Computed values

ordered W$_{0.5}$Mo$_{0.5}$Si$_{2}$(100) surface in C2/m, film 15.6 angstroms in thickness by GGA-PBEsol => surface energy 2.73 J/m²
tetragonal HfO$_{2}$(100) surface, film 3.5 angstroms in thickness by SevenNet-l3i5 (machine-learned potential) => surface energy 0.86 J/m²
YCI in C2/m, 2D form, 2 layers thick by LDA => work function 4.65 eV
intermetallic CoPt$_{2}$Cu in Pmmm by SevenNet-l3i5 (machine-learned potential) => shear modulus (Hill average) 70.77 GPa, Young's modulus (Hill average) 189.5 GPa, Poisson's ratio (Hill average) 0.339
CdSnO3 in C2/m, (100) surface, 17.4 Å film by GGA-PBE => ionization potential 6.82 eV
open-framework Si (Si24) in Cmcm by HSE => calculated band gap 1.03 eV [measured: band gap 1.3 eV (open-framework Si24, quasidirect)]
intermetallic HgSn$_{3}$(0001) surface in P6$_{3}$/mmc, film 11.0 angstroms in thickness by r²SCAN (remark: doubtful: it includes the strain energy of another functional's geometry) => surface energy 0.30 J/m²
BN in Fmm2, 2D form, 3 layers thick by LDA => ionization potential 6.00 eV